DFT results

1. monoclinic GeBiSbTe₄ (#12): optB86b-vdW calculated band gap 0.38 eV [experimental value: GeBiSbTe4 (trigonal, R-3m): band gap = 0.2 eV]